With SevenNet-l3i5 (machine-learned potential), we obtain for orthorhombic La4O2Se3S (space group Pmc21, orthorhombic) an incompressibility of 55 GPa.
Calculations on molybdenum replacing hafnium in tetragonal HfTiN2 (space group P4/mmm, tetragonal) (1 out of 8) with PET-OMat-S (machine-learned potential) yield a substitution energy E_sub of 2.83 eV.